the product complex of the gas-phase ligand exchange VOCl3 + Al(N(CH3)2)3 → VO(N(CH3)2)Cl2 + Al(N(CH3)2)2Cl, singlet
functional: PBE0-D3(BJ)//ωB97X-D3(BJ)
remark: not checked against measurements
ΔH(298 K) relative to separated reactants: -221.6 kJ mol⁻¹

amorphous SiO2 with 1.4 free OH per nm², reaction Si* + 4 CH3SH(g) → Si vacancy holding 4 H + Si(SCH3)4(g) at a top Si atom (originally bonded to 4 O), periodic surface cell, 1.45 nm² in area
functional: r2SCAN+rVV10
remark: this method missed its lab check on which materials etch; a state may be metastable; another Si also takes a fifth neighbour, which the equation doesn't show; one patch of a glass that a learned potential made; the site is in a strained three-membered ring; the surface is metastable, as it has a lower form
energy change of the overall reaction per etched atom: -0.89 eV

decomposition of adsorbed SiH3CH3 to adsorbed SiH2CH3 and adsorbed H on silicon-terminated tetragonal WSi2(112) with 14.5 extra silicon atoms preadsorbed per square nanometer, slab area 1.24 × 10⁻¹⁴ cm² per cell
functional: harmonic transition-state theory on r2SCAN+rVV10//rev-vdW-DF2
remark: the same calculation in rev-vdW-DF2 missed its lab check on clean surfaces' barriers; the surface itself rearranges; the layer rearranges into a lower form than its reference; the search may have missed a lower arrangement of the layer
base-10 logarithm of the reactive sticking coefficient at 300 °C: -1.9

unmodified platinum (111), ordered monolayer of the phosphonic acid C6H2F5O3P (R-PO(OH)2 → RPO3H* + ½ H2, R = pentafluorophenyl), 2-molecule cell, 4.28 molecules/nm²
functional: BEEF-vdW on rev-vdW-DF2 geometries
remark: not checked against measurements
energy change per molecule on reaction of the gas with the uncoated surface (negative if energy is released): -0.51 eV
work function Φ of the uncoated substrate: 5.92 eV

Si(CH3)4···O pre-reaction complex for gas-phase abstraction leading to Si(CH2)(CH3)3 + OH, triplet state
functional: PW6B95-D3(BJ)//ωB97X-D3(BJ)
remark: not checked against measurements
ΔH(298 K) relative to separated reactants: -3.2 kJ mol⁻¹

a-InGaZnO (In:Ga:Zn = 3:1:2), Ga atom (bonded to 4 O; 3.84 Å from the defect) at an O vacancy (charge +2; the missing O was bonded to 4 In; nearest metals In at 2.3 Å, In at 2.4 Å, In at 2.5 Å, In at 2.6 Å and Ga at 3.5 Å)
functional: HSE06 on r2SCAN geometries
remark: such values missed their lab check; a learned potential made the glass
⁷¹Ga quadrupolar coupling constant C_Q: 17.2 MHz

O on N's site with added H near the interface of Si3N4 on the polar faces of Al0.25Ga0.75N, Al0.25Ga0.75N side of interface 1 with Si3N4 (Al0.25Ga0.75N(0001), metal polarity), distance 4.1 Å
functional: HSE06 hybrid DFT
remark: one site in one model; the passivant doesn't stay bonded at the defect
net spin magnetic moment in charge state 0: 0.00 μ_B

amorphous In-Zn oxide (In:Zn = 5:1), Zn atom (neighbours O at 1.90, 1.97, 2.10 and 2.16 Å; nearest metal Zn at 2.74 Å; 2.33 Å from the defect) at an O vacancy (charge +2; the missing O was bonded to 2 In and 1 Zn; nearest metals Zn at 2.3 Å, In at 2.5 Å, In at 2.9 Å, Zn at 3.2 Å and In at 3.2 Å)
functional: HSE06 ΔSCF on r2SCAN geometries
remark: not checked against measurements; a learned potential made the glass; without the cell's charged background, about 0.2 eV higher per unit of positive charge
Zn 2p BE shift vs. mean Zn BE of the defect-free film: 0.93 eV